Calculated properties

When barium replacing hafnium paired with nitrogen replacing oxygen in baddeleyite-type HfO₂ (charge +2, spin 1/2, on the O site with 3 Hf at a mean 2.08 Å, about C1 symmetry, nucleus: Hf with 6 O at 2.00 to 2.22 Å, 3.26 Å from the atom with the most spin) is calculated with DD-PBE0 on HSE06 geometries (remark: the isotropic part lacks core polarization), the Hf-177 isotropic HFCC is 6.38 MHz and the ¹⁷⁷Hf anisotropic hyperfine parameter b (A∥ = a + 2b) is 1.31 MHz.